According to DFT (r2SCAN), a (010) slab of La3NPBi (space group P21/m) (thickness t = 6.5 Å) has a ⟨dNN⟩ of 2.566 Å, a film thickness measured between the outermost atomic centers of 4.554 Å and a shortest interatomic distance of 2.136 Å.

At the DFT (PBEsol) level, a (001)-cut slab of ZrGa2Al3 (ca. 12 Å thick, in the ordered crystal's own setting, outermost Al sites occupied by Ge) shows a ⟨dNN⟩ of 2.647 Å, a thickness between the outermost atoms of 10.24 Å and a nearest-neighbour distance from a substitution site to the rest of the slab of 2.535 Å.

At the DFT (PBEsol) level, a (11-20) slab of Rh2Co4Pt (space group R3m) (thickness t = 3.9 Å) shows a ⟨dNN⟩ of 2.372 Å, a film thickness measured between the outermost atomic centers of 2.740 Å and a shortest interatomic distance of 2.204 Å.

According to hybrid DFT (HSE06), the (100) surface of SrCa4S5 (space group C2/m) (5.8 Å film) has a ⟨dNN⟩ of 2.619 Å, a film thickness measured between the outermost atomic centers of 4.335 Å and a shortest interatomic distance of 2.573 Å.

At the DFT (r2SCAN) level, a (100) slab of PtPd6Au2 (space group C2/m) (thickness t = 12.5 Å) shows a ⟨dNN⟩ of 2.729 Å, a film thickness measured between the outermost atomic centers of 11.26 Å and a shortest interatomic distance of 2.677 Å.

According to DFT (r2SCAN), a (010) slab of Tl2Te3 (space group C2/c) (thickness t = 6.5 Å) has a ⟨dNN⟩ of 3.021 Å, a film thickness measured between the outermost atomic centers of 4.302 Å and a shortest interatomic distance of 2.803 Å.

According to r2SCAN+D3(BJ), a sheet of Nb2Sn3S6Se4 (space group Cm) (1 layer) has a ⟨dNN⟩ of 2.510 Å, a thickness between the outermost atoms of 3.264 Å, a lattice parameter a of 3.647 Å and a cell parameter along the b axis of 33.02 Å.

According to DFT (PBEsol), a (001)-cut slab of Ti2Rh3 (t ≈ 8 Å, outermost Rh atoms replaced with Co) has a ⟨dNN⟩ of 2.496 Å, a thickness between the outermost atoms of 5.377 Å and a nearest-neighbour distance from a substitution site to the rest of the slab of 2.448 Å.

At the hybrid DFT (HSE06) level, a (10-10) slab of KCoCl3 (space group P63/mmc) (thickness t = 5.9 Å) shows a ⟨dNN⟩ of 2.588 Å, a film thickness measured between the outermost atomic centers of 3.815 Å and a shortest interatomic distance of 2.429 Å.

According to DFT (r2SCAN), a (11-20) slab of Ti4AuZnC2 (space group P-6m2) (thickness t = 7.6 Å) has a ⟨dNN⟩ of 2.194 Å, a film thickness measured between the outermost atomic centers of 6.548 Å and a shortest interatomic distance of 1.999 Å.

According to DFT (r2SCAN), a (11-20) slab of Pd2TeSe6 (space group P-31m) (thickness t = 13.4 Å) has a ⟨dNN⟩ of 2.512 Å, a film thickness measured between the outermost atomic centers of 12.79 Å and a shortest interatomic distance of 2.422 Å.

At the DFT (r2SCAN) level, a (110) slab of W2Mo13 (space group P-1) (thickness t = 8.4 Å) (remark: doubtful: a label or description may not fit the structure that was computed) shows a ⟨dNN⟩ of 2.582 Å, a film thickness measured between the outermost atomic centers of 7.714 Å and a shortest interatomic distance of 2.490 Å.

According to DFT (r2SCAN), a (11-20) slab of SrMg2Rh (space group R3m) (thickness t = 6.9 Å) has a ⟨dNN⟩ of 2.739 Å, a film thickness measured between the outermost atomic centers of 5.481 Å and a shortest interatomic distance of 2.590 Å.

According to DFT (r2SCAN), a (110) slab of Nb5Mo (space group P4/mmm) (thickness t = 4.6 Å) has a ⟨dNN⟩ of 2.643 Å, a film thickness measured between the outermost atomic centers of 2.168 Å and a shortest interatomic distance of 2.590 Å.

According to r2SCAN+D3(BJ), a 2D slab of HfBiTe (space group R-3m) (1L) has a ⟨dNN⟩ of 2.907 Å, a thickness between the outermost atoms of 3.994 Å and a lattice parameter a of 3.754 Å.

At the DFT (r2SCAN) level, a (110) slab of Ba4SrZn5 (space group P4/mmm) (thickness t = 11.2 Å) shows a ⟨dNN⟩ of 3.324 Å, a film thickness measured between the outermost atomic centers of 8.825 Å and a shortest interatomic distance of 3.212 Å.

According to DFT (r2SCAN), a (010) slab of La5NiTe2 (space group Pbam) (thickness t = 12.5 Å) has a ⟨dNN⟩ of 2.962 Å, a film thickness measured between the outermost atomic centers of 11.15 Å and a shortest interatomic distance of 2.577 Å.

At the DFT (PBEsol) level, a (001)-cut slab of PdNi (parent-cubic {311} orientation, thickness of about 9 Å, with replacement of the outermost palladium by copper) shows a ⟨dNN⟩ of 2.435 Å, a thickness between the outermost atoms of 6.781 Å and a nearest-neighbour distance from a substitution site to the rest of the slab of 2.388 Å.

According to r2SCAN+D3(BJ), a 2D slab of Ga2SeS (space group R3m) (thickness of 3 layers) has a ⟨dNN⟩ of 2.393 Å, a thickness between the outermost atoms of 20.48 Å and an average interlayer spacing of 7.906 Å.

According to DFT (r2SCAN), the (110) surface of RhO2 (space group Pa-3) (3.4 Å film) has a ⟨dNN⟩ of 1.875 Å, a film thickness measured between the outermost atomic centers of 3.093 Å and a shortest interatomic distance of 1.864 Å.

At the DFT (r2SCAN) level, a (11-20) slab of MgPb3SnS5 (space group R3m) (thickness t = 4.0 Å) shows a ⟨dNN⟩ of 2.600 Å, a film thickness measured between the outermost atomic centers of 2.244 Å and a shortest interatomic distance of 2.494 Å.

At the hybrid DFT (HSE06) level, a (100) slab of perovskite CdSnO3 (thickness t = 5.6 Å) shows a ⟨dNN⟩ of 2.040 Å, a film thickness measured between the outermost atomic centers of 4.809 Å and a shortest interatomic distance of 1.970 Å.

According to DFT (PBEsol), a (110) slab of L10 NiFe (space group P4/mmm) (thickness t = 5.2 Å) has a ⟨dNN⟩ of 2.446 Å, a film thickness measured between the outermost atomic centers of 3.482 Å and a shortest interatomic distance of 2.431 Å.

According to DFT (r2SCAN), a (110) slab of RuNbO4 (space group I41md) (thickness t = 9.6 Å) has a ⟨dNN⟩ of 1.915 Å, a film thickness measured between the outermost atomic centers of 9.324 Å and a shortest interatomic distance of 1.838 Å.

At the DFT (PBEsol) level, a (110) slab of Mn4FePtNi4 (space group P4/m) (thickness t = 14.1 Å) shows a ⟨dNN⟩ of 2.450 Å, a film thickness measured between the outermost atomic centers of 13.36 Å and a shortest interatomic distance of 2.351 Å.

According to hybrid DFT (HSE06), the (010) surface of LiMnF4 (space group P21/c) (11.6 Å film) has a ⟨dNN⟩ of 1.852 Å, a film thickness measured between the outermost atomic centers of 11.46 Å and a shortest interatomic distance of 1.809 Å.

According to hybrid DFT (HSE06), a (001) slab of GeO2 (space group C2/m) (thickness t = 6.0 Å) has a ⟨dNN⟩ of 1.827 Å, a film thickness measured between the outermost atomic centers of 6.304 Å and a shortest interatomic distance of 1.797 Å.

According to DFT (r2SCAN), a (001) slab of LiO2 (space group Pbca) (thickness t = 11.0 Å) has a ⟨dNN⟩ of 1.551 Å, a film thickness measured between the outermost atomic centers of 9.864 Å and a shortest interatomic distance of 1.332 Å.

At the DFT (PBEsol) level, the (110) surface of TiCoNiCu (space group P4mm) (4.2 Å film) shows a ⟨dNN⟩ of 2.329 Å, a film thickness measured between the outermost atomic centers of 2.544 Å and a shortest interatomic distance of 2.272 Å.

At the DFT (PBEsol) level, a (110) slab of TaTe2Br2 (space group C2/m) (thickness t = 11.1 Å) shows a ⟨dNN⟩ of 2.693 Å, a film thickness measured between the outermost atomic centers of 10.99 Å and a shortest interatomic distance of 2.502 Å.

According to DFT (r2SCAN), a (0001) slab of Ru (space group R-3m) (thickness t = 4.3 Å) has a ⟨dNN⟩ of 2.517 Å, a film thickness measured between the outermost atomic centers of 1.977 Å and a shortest interatomic distance of 2.517 Å.

At the DFT (r2SCAN) level, the (10-10) surface of TiNbSi (space group P-62m) (5.9 Å film) shows a ⟨dNN⟩ of 2.562 Å, a film thickness measured between the outermost atomic centers of 4.342 Å and a shortest interatomic distance of 2.482 Å.